Cd replacing Hg (Cd_Hg) (site 2 of 2) in Zn4Hg2S3Se3 (P3m1, #156) (sublattice concentration 1/8) was studied in r2SCAN meta-GGA, where its lattice parameter a equals 4.023 Å, its c-axis length equals 19.85 Å, its average distance from the dopant site to its 4 nearest neighbors equals 2.543 Å and its relative variation of the volume per atom equals -0.086 %.
B replacing Al (B_Al) (site 1 of 3) in ordered In0.375Ga0.25Al0.375As (Cm, #8) (sublattice concentration 1/9) was studied in r2SCAN meta-GGA, where its lattice parameter a equals 13.58 Å, its lattice constant b equals 4.097 Å, its c-axis length equals 14.22 Å, its average distance from the dopant site to its 4 nearest neighbors equals 2.161 Å and its relative variation of the volume per atom equals -1.982 %.
ZnAuTi4C2 (P-6m2, #187) was studied in r2SCAN meta-GGA, where its lattice parameter a equals 3.053 Å, its c-axis length equals 13.63 Å, its ρ equals 7.211 g/cm3, its ⟨d_NN⟩ equals 2.296 Å and its separation of the closest pair of atoms equals 2.107 Å.
Within r2SCAN meta-GGA, MgYIr4 (F-43m) is found to have a lattice parameter a of 7.435 Å.